{"compound": "ordered Ta0.5Nb0.5W2", "space_group": "P-3m1", "method": "r2SCAN", "volume [Å³/atom]": 16}
{"compound": "Bi1 Na7 O6", "space_group": "R3", "method": "DD-RSH-CAM", "calculated smallest direct gap [eV]": 4.628}
{"compound": "ordered Mg0.5Zn0.5O", "space_group": "P-4m2", "system": "at 1.5 GPa", "method": "r2SCAN", "mean lattice thermal conductivity at 300 K [W/(m K)]": 46.38, "lattice thermal conductivity across the c axis at 300 K [W/(m K)]": 50.84, "lattice thermal conductivity along the c axis at 300 K [W/(m K)]": 37.45, "mean lattice thermal conductivity at 300 K with a single isotope of each element [W/(m K)]": 50.92}
{"compound": "In1 N3 Sc2", "space_group": "Immm", "system": "(010) biaxial strain, ε = -1.6%", "method": "HSE06", "calculated smallest direct gap [eV]": 3.035}
{"compound": "Ru1 Ti3", "space_group": "P4/mmm", "method": "HSE06", "volume [Å³/atom]": 16}
{"compound": "TiW", "space_group": "Pmm2", "method": "r2SCAN", "electron-phonon coupling constant λ": 0.532, "electrons' mean free path at 300 K [nm]": 2.495}
{"compound": "K2 Li1 Na1 S2", "space_group": "C2", "method": "PBEsol+D3(BJ)", "electron effective mass [m_e]": 0.31}
{"compound": "Ge3 Pb1 Si3 Sn1", "space_group": "Pm", "system": "(001) biaxial strain, ε = +2%", "method": "r2SCAN", "longest distance from Pb to its first shell of neighbours [Å]": 2.845, "strain normal to the (001) plane [%]": -0.902}
{"compound": "AlTe", "space_group": "Fm-3m", "system": "+1.5% uniaxial strain along [001], other dimensions held", "method": "HSE06", "lowest optical phonon at the zone centre (negative if imaginary) [cm⁻¹]": 88.60}
{"compound": "cesium hexafluoroaurate (CsAuF6)", "space_group": "R-3m", "method": "HSE06", "formation energy [eV/atom]": -1.5}
{"compound": "Ag1 La2 Sn1", "space_group": "Fm-3m", "method": "HSE06", "density of states within about 0.2 eV of the Fermi level [states/eV per atom]": 0.739, "mean Fermi velocity [10⁵ m/s]": 2.829}
{"compound": "diplatinum silicide (Pt2Si)", "space_group": "I4/mmm", "system": "biaxially strained by +2.4% in the (100) plane, cell otherwise fixed", "method": "r2SCAN", "density of states within about 0.2 eV of the Fermi level [states/eV per atom]": 0.240, "mean Fermi velocity [10⁵ m/s]": 11.19, "energy relative to the unstrained cell [meV/atom]": 24.74, "mean in-plane stress, positive in tension [GPa]": 10.01}
{"compound": "Cu1 Lu1 O2", "space_group": "P63/mmc", "method": "r2SCAN+D3(BJ)", "static dielectric constant": 10}
{"compound": "Al1 Ni7", "space_group": "I4/mmm", "method": "SCAN", "remark": "doubtful: it includes the strain energy of another functional's geometry", "formation energy [eV/atom]": -0.2}
{"compound": "Hg2SiSe2S2", "space_group": "P1", "method": "PBEsol+D3(BJ)", "hole mass (harmonic mean over directions) [m_e]": 0.875}
{"compound": "Au1 La1 Sn1", "space_group": "P63mc", "system": "biaxially strained by +2% in the (0001) plane, cell otherwise fixed", "method": "HSE06", "remark": "doubtful: the average over energy may be far from the value at the Fermi level itself, and can even change the other way", "density of states within about 0.2 eV of the Fermi level [states/eV per atom]": 0.190}